Simulation summary

| Formula | Space group | Case | Method | Remark | Result |
|---|---|---|---|---|---|
| m-HfO2(-111) chlorinated to 9.2 Cl per nm² | - | reaction Hf(tfac)2* + 2 Cl* → Hf vacancy + HfCl2(tfac)2(g) (tfac = trifluoroacetylacetonate) at a top Hf atom (originally bonded to 4 O and 3 Cl), 1.31 nm² supercell | r2SCAN+rVV10 | not checked against measurements; includes the strain of a crowded layer; may include a rearrangement of the surface | etch product desorption energy 2.00 eV |
| gaseous AuF2 | - | name: gold difluoride | ωB97M-V//ωB97X-D3(BJ) | not checked against measurements; not a one-electron transition, so may not be a spectrum's first strong band | IP_vert 12.20 eV |
| beta-Si3N4 | - | platinum substituting for silicon (PtSi), charge -1, spin 1/2, about C1 symmetry, nucleus: N with 3 Si at 1.74 to 1.78 Å, 3.04 Å from the atom with the most spin | r2SCAN on HSE06 geometries | - | e²Qq/h (¹⁴N) -2.02 MHz; ∫(ρ↑ − ρ↓) dV over the atom's Voronoi cell 0.039 electrons |
| Al | Fm-3m | B trapped at a vacancy, B next to 5 Al | DFT-r2SCAN | rough, from a coarse k-mesh | trace of the relaxation volume tensor 2.6 Å^3 |
| Os | P63/mmc, no. 194 | freestanding [0001]-oriented nanowire, 0.46 nm in diameter,, 5 atoms in one repeat length | PBEsol on rescaled r2SCAN geometries | this method missed its lab check on elements' work functions; the relaxation wasn't fully converged | Φ 4.56 eV |
| RhYB4 | Pbam, no. 55 | structure optimized with r2SCAN, axes chosen so that b > a > c | DFT-PBEsol | - | Sharvin conductance per unit area through the (001) plane 0.260 ×10¹⁵ S/m²; Sharvin conductance per unit area through the (100) plane 0.326 ×10¹⁵ S/m²; Sharvin conductance per unit area through the (010) plane 0.355 ×10¹⁵ S/m²; Sharvin conductance per unit area through the (110) plane 0.339 ×10¹⁵ S/m²; Sharvin conductance per unit area through the (101) plane 0.282 ×10¹⁵ S/m²; Sharvin conductance per unit area through the (011) plane 0.272 ×10¹⁵ S/m² |
| w-Al0.67Sc0.33N(0001) capacitor (Al(111) electrodes, shorted, V = 0) | - | 6 cation planes thick, ordered alloy with zigzag chains of the rarer cation, fcc Al strained to fit the film, abrupt single-domain model, at the interface that the polarization points toward | r2SCAN+rVV10 | not checked against measurements; an electrode reconstructed | Al(film)–Al(electrode) contacts per unit interface area 3.6 per nm²; smallest d(Al–Al) between film and electrode 2.72 Å; average Al(film)–Al(electrode) contact distance 2.72 Å; N_contacts/A for Sc(film)–Al(electrode) 10.9 per nm²; shortest contact distance between film Sc and electrode Al atoms 3.06 Å; average length of interfacial contacts between Sc atoms of the film and Al atoms of the electrode 3.12 Å |
| Al3Zr | I4/mmm | randomly placed Zr atoms on Al sites, D023 structure, 2.9 per 100 lattice sites, or 4% of the Al sites, atoms at rest, averaged over directions | r2SCAN + Kubo-Greenwood on PBEsol geometries | not checked against measurements | residual electrical resistivity 96.5 micro-ohm cm; residual resistivity per unit defect concentration 33 μΩ cm per % of sites |
| perovskite cell of 8 SrHfO3 units with 4 of its strontium atoms replaced by barium | - | one quasi-random cell, stress-free, space group Pmm2, pseudocubic axes a ≤ b ≤ c, single domain at 0 K and fixed strain | DFT-PBEsol | not checked against measurements | secant permittivity along a between ±1 MV/cm 44.1; a-axis polarisation induced by a field of 1 MV/cm 3.82 μC/cm²; stored energy density at 1 MV/cm along a 1.90 J/cm³ |
| gas-phase reaction SnBr4 + H2O → SnBr3(OH) + HBr | - | - | ωB97M-V//PBE0-D3(BJ) | not checked against measurements | reaction enthalpy at 298 K 70.9 kJ mol⁻¹; Gibbs energy change on reaction at 298 K and 1 bar 61 kJ mol⁻¹; Gibbs energy change on reaction at 500 K and 1 bar 54 kJ mol⁻¹; Gibbs energy change on reaction at 700 K and 1 bar 46 kJ mol⁻¹ |
| reaction Ru(Me-amd)2(CO)2(g) + 6 Al(CH3)3(g) → RuAl6(s) + 2 CH3CHNCH3(g) + CH2NH(g) + HCN(g) + 2 CO(g) + 18 CH3(g) | - | Me-amd: N,N'-dimethylacetamidinate | rev-vdW-DF2 | this method missed its lab check, putting depositions too far uphill | ΔE_el for the reaction 34.89 eV; ΔG at 200 °C with each gas at 1 bar 21.93 eV; ΔG at 300 °C with each gas at 1 bar 19.62 eV; ΔG at 400 °C with each gas at 1 bar 17.35 eV |
| interstitial H in amorphous Ga-Zn oxide (Ga:Zn = 2:1) | - | charge -1, as a hydroxyl whose O is bonded to Ga at 2.00 Å, Zn at 2.01 Å, Ga at 2.19 Å, with the next O 1.65 Å from H | DFT-r2SCAN | a learned potential made the glass; this method's wavenumbers just missed their lab check | harmonic O–H bond-stretching wavenumber 2883 cm-1; O–H distance 1.008 Å; Bader charge on H 0.63 e |
| bare Mo(110) surface | - | ordered monolayer of the phosphonic acid C11H25O4P (R-PO(OH)2 → RPO3H* + ½ H2, R = 11-hydroxyundecyl), grafting density 4.09 molecules/nm², 2 per simulation cell | BEEF-vdW on rev-vdW-DF2 geometries | not checked against measurements | reaction energy per molecule relative to the uncoated surface and gas-phase molecules (negative = favorable) -2.92 eV; bare-surface work function Φ_0 4.80 eV |
| GaAs | F-43m, no. 216 | Be_Ga at the ISF on the (111) plane, charge state -1 | PBEsol on rescaled r2SCAN geometries (VASP) | not checked against measurements; uncertain by about 0.005 eV from the potential step across the fault | dopant segregation energy at the site closest to the fault plane, taken from the side of the polar fault with the lower dopant energy, negative values meaning segregation is favored 0.041 eV; dopant segregation energy at the most favorable site near the fault, taken from the side of the polar fault with the lower dopant energy, negative values meaning segregation is favored 0.014 eV |
| a-In-Ga-O (cation ratio In:Ga = 3:1) | - | O atom (bonded to 4 In; to 3 In without the defect; 3.30 Å from the defect) at interstitial H (charge +1; as a hydroxyl; nearest metals In at 2.7 Å, In at 2.8 Å, In at 2.8 Å, Ga at 3.0 Å and In at 3.2 Å) | LAK on r2SCAN geometries | such values missed their lab check; a learned potential made the glass; includes a lasting rearrangement of the glass | ¹⁷O QCC (C_Q) 2.49 MHz |
| alpha-quartz SiO2 | P3221, no. 154 | copper substituting for silicon (CuSi), charge +1, spin 2, about C2 symmetry, nucleus: Cu with 4 O at 1.74 to 1.99 Å, part of the defect and with the most spin | DFT-HSE06 | transition-metal guests' couplings missed their lab check; a lower, rearranged state exists; much of the isotropic part may be the PAW potential's error; the orbital term is left out, and may be large | copper-63 hyperfine interaction along the principal axis of weakest coupling 96.7 MHz; middle-magnitude principal ⁶³Cu HFCC -102 MHz; largest-magnitude principal value of the ⁶³Cu hyperfine tensor -163 MHz; ⁶³Cu Fermi contact term due to core polarisation -69.9 MHz |
| MgO | Fm-3m | B on Mg's site, charge 0, spin 1/2, about C3v symmetry, nucleus: Mg with 6 O at 2.05 to 2.38 Å, 3.89 Å from the atom with the most spin, mean of 3 alike | DFT-HSE06 | - | ²⁵Mg quadrupolar coupling constant C_Q 7.89 MHz; EFG asymmetry (V_xx − V_yy)/V_zz 0.00; ∫(ρ↑ − ρ↓) dV over the atom's Voronoi cell 0.006 electrons; s contribution to the site's PAW-sphere spin magnetisation 0.001 electrons; spin-up minus spin-down p occupation in the atom's PAW sphere 0.001 electrons |
| hydroxylated m-ZrO2(-111) surface (4.5 bridging OH/nm²) | - | reaction [C5H7O2]* + MoO2Cl2 → Cl* + [C5H7O2]MoO2Cl* at a full inhibitor layer of acetylacetone (enol) (bound by Hacac + OH* → C5H7O2* + H2O; 3.0 per nm²), in-plane cell area 1.33 nm², pressure of the gas 10 Pa | transition-state theory on HSE06-D3(BJ)//r2SCAN+rVV10 | not checked against measurements; an unconfirmed saddle; with estimated vibrations | log k (base 10, k in s⁻¹) for the surface reaction from the adsorbed state at 400 °C 6.0 |
| reaction MoH(Cp)* → Mo(Cp)* + H* on Si-terminated hexagonal MoSi2(10-11) | - | - | harmonic transition-state theory on rev-vdW-DF2 | this method missed its lab check on barriers | lg(k_fwd/s⁻¹) at 200 °C 6.4; lg(k_fwd/s⁻¹) at 300 °C 7.6; lg(k_fwd/s⁻¹) at 400 °C 8.5; log10 of the site-normalized backward rate constant in s⁻¹ at unit coverages, 300 °C 7.3 |
| AlClF2 on the Al-terminated (110) surface of Al3Ta | - | - | detailed balance with unit sticking on r2SCAN+rVV10//rev-vdW-DF2 | the same calculation in rev-vdW-DF2 missed its lab check on binding energies | log10 of the thermal desorption rate constant k_des in s⁻¹ at 200 °C -10.8; log10 of the thermal desorption rate constant k_des in s⁻¹ at 300 °C -6.0; log10 of the thermal desorption rate constant k_des in s⁻¹ at 400 °C -2.6 |
| the reaction RhCl(CO)2* + H* → Rh(CO)2* + HCl* on Si-terminated MnP-type RhSi(011) (axes b < a < c) | - | - | RPBE//rev-vdW-DF2 | - | energy barrier measured from the isolated adsorbed reactants 0.98 eV |
| appearance of F⁺ from gaseous CF3CHO under electron impact (co-products: CF2CHO + 2 e⁻) | - | parent molecule: trifluoroacetaldehyde | r2SCAN-D4//ωB97X-D3(BJ) | - | thermochemical threshold at 0 K 22.11 eV |
| surface reaction CH3C(CH2)NC_ads → CH2C(CH2)NC_ads + H_ads on NiSi(111), Ni/Si termination | - | - | r2SCAN+rVV10//rev-vdW-DF2 | not checked against measurements; the surface itself rearranges | surface reaction energy ΔE, each adsorbate in its own cell 0.11 eV |
| ZrHfO4 | Pc, no. 7 | zirconium-site vacancy next to fluorine substituting for oxygen (VZr–FO), -1 charge state, polar o-phase, Hf and Zr ordered on alternate (001) planes, O site with O–Hf = 2.04–2.13 Å (×2) and O–Zr = 2.17 Å (×1) | DFT-r2SCAN | - | Bader charge on a single Hf atom at 2.8 Å from the defect centre 2.67 e; Bader charge on a single O atom at 3.2 Å from the defect centre -1.33 e; net Bader charge of one oxygen atom located 3.3 Å from the center of the defect, for the lower-valued of 2 kinds of site there -1.35 e; O QTAIM charge (single atom, 3.3 Å from the defect centre, higher-valued of 2 site types there) -1.28 e; Bader charge on a single O atom at 3.5 Å from the defect centre -1.33 e; Bader charge on a single O atom at 3.6 Å from the defect centre -1.25 e |
| a-Ga-Zn-O (cation ratio Ga:Zn = 1:5) | - | O atom (bonded to 4 Zn; 3.92 Å from the defect) at interstitial H (charge -1; as a hydroxyl; nearest metals Zn at 2.4 Å, Zn at 2.4 Å, Zn at 2.4 Å, Ga at 2.9 Å and Zn at 2.9 Å) | HSE06 on r2SCAN geometries | such values missed their lab check; a learned potential made the glass; metals trap two of the electrons, and in HSE06 such forms are almost never as stable as charge +1 | ¹⁷O QCC (C_Q) -1.87 MHz |
| Mg_Al–V_N pair at the 180° domain wall lying in the (10-10) plane of wurtzite AlN | - | inversion domain boundary of zigzag IDB* type, charge state +2, defect occupying (0.333, 0.667, 0) and (0.333, 0.667, -0.5) in paraelectric-cell coordinates, wall area per defect 93 Å², wall advancing as a flat plane | HSE06 on r2SCAN+rVV10 geometries | not checked against measurements | pristine-wall migration barrier for the same area of wall 3.071 eV |
| perovskite (SrTiO3)_4 cell with Y occupying 2 of the Sr positions and 1 more left vacant | - | lowest in energy of the configurations tested, no applied stress, space group Pm, referred to pseudocubic axes a ≤ b ≤ c | DFT (LDA) | the same calculation in PBEsol on the r2SCAN+rVV10 structure missed its lab check | ion-clamped dielectric constant in the a direction 5.84; high-frequency dielectric constant along b 5.97; ε_∞ along c 6.18 |
| SrHfO3 with the perovskite structure | - | single-domain P-1 film, (110) orientation, biaxial strain of 0%, a ≤ b in pseudocubic notation, fixed cell at 0 K | r2SCAN+rVV10 with PBEsol's Born charges and ε∞ | not checked against measurements | mean static relative permittivity 27.6; through-thickness static relative permittivity 27.8; static k-value in the a direction 28.3; total (electronic + ionic) dielectric constant along b 27.3; c-axis static dielectric constant 27.1 |
| substitutional Cu at the Si site 2.1 Å below the Sc-terminated ScSi(010) surface | - | axes c < a < b | BEEF-vdW on rescaled rev-vdW-DF2 geometries | the same calculation in rev-vdW-DF2 missed its lab check on pure metals; run without spin, though it may be magnetic; reference state: run without spin, though it may be magnetic | impurity segregation energy, E(this site) − E(same site type 5.4 Å deep) -0.20 eV |
| SiMe4 adsorbed on bare rutile TiO2(110) | - | molecular adsorption, coverage 0.87 nm⁻² | HSE06-D3//r2SCAN+rVV10 | not checked against measurements; depends on the slab's thickness | adsorption energy, negative when adsorption is favourable -0.98 eV |
| gas-phase reaction SiF(CH3)3 → Si(CH2)(CH3)2 + HF | - | - | rev-vdW-DF2//PBE0-D3(BJ) | the same calculation in ωB97M-V missed its lab check on main-group barriers; the saddle lies below the separated products | activation enthalpy ΔH‡ at 298 K, one step 311.6 kJ mol⁻¹ |
| a-In–Ga–Zn–O with cation ratio In:Ga:Zn = 2:3:1 | - | Ga atom (bonded to 4 O; to 5 O without the defect; 2.26 Å from the defect) at an O vacancy (charge +2; the missing O was bonded to 1 In and 2 Ga; nearest metals In at 2.2 Å, Ga at 2.2 Å, Ga at 2.3 Å, In at 3.4 Å and Zn at 3.4 Å) | LAK on r2SCAN geometries | such values missed their lab check; a learned potential made the glass | ⁷¹Ga quadrupole coupling constant (C_Q) 17.6 MHz |